amorphous SiO<sub>2</sub> after drying, with exposed, strained Si and a free OH coverage of 1.4 per nm², reaction [C6H6N]* + Ru(tmm)(CO)3 → [C6H6N]Ru(tmm)(CO)2* + CO (Ru(tmm)(CO)3 = tricarbonyl(trimethylenemethane)ruthenium) at a full inhibitor layer of aniline (bound by aniline → C6H6N* + H*; 1.4 per nm²), surface cell area 1.45 nm², p = 10 Pa by transition-state theory on HSE06-D3(BJ)//r2SCAN+rVV10 (remark: not checked against measurements; an unconfirmed saddle; one patch of a glass that a learned potential made; the slab has a lower form; with estimated vibrations) => log10 of the net rate per site in s⁻¹, ignoring competing reactions (150 °C) -15.1, log10 of the net rate per site in s⁻¹, ignoring competing reactions (250 °C) -12.4, log10 of the net rate per site in s⁻¹, ignoring competing reactions (350 °C) -10.6